Computed values

hexagonal SrZnOTe [P6₃mc]
functional: DD-r2SCANH
calculated smallest valence-to-conduction band gap at the same k-point: 3.434 eV

C6H6INO [P21]
functional: r2SCAN+D3(BJ)
lowest optical-branch frequency at the BZ center (negative for an imaginary mode): 27.23 cm⁻¹
relative permittivity ε_r (electronic contribution, averaged over directions): 3.085
mean long-wavelength refractive index: 1.756

trigonal Hg₅CdS₃Se₃ [P3m1]
functional: PET-OMat-S (machine-learned potential)
VRH shear modulus G: 15.12 GPa
Hill-averaged Young's modulus: 40.78 GPa
elastic stiffness constant C11: 65.56 GPa
elastic stiffness constant C12: 37.89 GPa
elastic stiffness constant C13: 29.61 GPa
elastic stiffness constant C33: 78.12 GPa

tetragonal Ta₂CrRu [P4/mmm]
functional: optB86b-vdW
volume per atom: 15.1 Å³/atom

hexagonal TiNi₇ [P6̄m2], on the lattice of VNi7
functional: DFT-LDA
maximum spin magnetic moment on a single atom: 0.207 μ_B

trigonal CuNi₃Au₃In₃ [P3m1]
functional: r2SCAN meta-GGA
average DOS within approximately ±0.2 eV of the Fermi level: 0.433 states/eV per atom

WGaP [C2], +4.5% biaxial strain in the (001) plane, other dimensions held
functional: WC
calculated band gap: 0.00 eV

tetragonal K₃MnCl₅ [I4/mcm]
functional: HSE06 hybrid DFT
elastic stiffness constant C44: 8.88 GPa
maximum spin magnetic moment on a single atom: 4.457 μ_B
Voigt-Reuss-Hill Poisson ratio ν_VRH: 0.280
aggregate compressional wave velocity V_P: 3.241 km s⁻¹
isotropic aggregate V_S: 1.793 km s⁻¹
Debye temperature from elastic wave velocities: 192.3 K

rhombohedral BiN₉ [R3̄]
functional: DSH
calculated smallest valence-to-conduction band gap at the same k-point: 4.734 eV

triclinic Cu₂Ga₄S₆IBr [P1], at 4.5 GPa
functional: r2SCAN meta-GGA
calculated band gap: 1.44 eV

monoclinic ZrW₂TiC₄ [C2/m], +1.6% biaxial strain in the (001) plane
functional: DFT (PBEsol)
average DOS within approximately ±0.2 eV of the Fermi level: 0.333 states/eV per atom
strain energy: 10.29 meV per atom
half-trace of the in-plane stress tensor (compression negative): 9.331 GPa

TaCo2 [Fd-3m], +1.5% biaxial strain in the (001) plane
functional: DFT (PBEsol)
density: 13.32 g cm⁻³
⟨d_NN⟩: 2.478 angstrom
shortest center-to-vertex distance in the Co coordination polyhedron: 2.351 angstrom
distance from cobalt to the furthest atom in its first coordination sphere: 2.384 angstrom
strain component in the direction normal to (001): -1.312 %
experiment: unstrained TaCo2 (α, MgZn2 type, P63/mmc): density = 12.73 g/cm³ (X-ray density, X-ray diffraction)

monoclinic VFe₂Pt₂ [C2/m], +2% uniaxial strain along [010]
functional: DFT (PBEsol)
remark: doubtful
cell length a: 8.262 angstrom
cell parameter along the b axis: 3.803 angstrom
lattice parameter c: 5.888 angstrom
density: 13.91 g cm⁻³
⟨d_NN⟩: 2.602 angstrom
shortest center-to-vertex distance in the Fe coordination polyhedron: 2.599 angstrom

hexagonal CHCl₃ [P6₃], at 8 GPa
functional: r2SCAN+D3(BJ)
calculated band gap: 4.93 eV

tetragonal KGdRu₂O₆ [P4/mmm]
functional: LAK
remark: doubtful: the cells may be in different spin or electronic states, so their differences needn't come from the stated change
average DOS within approximately ±0.2 eV of the Fermi level: 0.322 states/eV per atom

trigonal AgAuCu₃In [P3m1]
functional: r2SCAN meta-GGA
average DOS within approximately ±0.4 eV of the Fermi level: 0.284 states/eV per atom